Calculated properties

MACE-MPA-0 (machine-learned potential) run on rhombohedral Ge4 Mo1 Ti3 [R3] finished: bulk modulus = 151 GPa
PBE run on cubic I1 Li1 [Fm-3m] finished: mean electronic relative permittivity = 4.105, long-wavelength refractive index (mean over directions) = 2.026, birefringence (extraordinary less ordinary index) = 0.000; vs expt.: electronic permittivity 3.8, refractive index 1.96 (298 K, Eu-activated)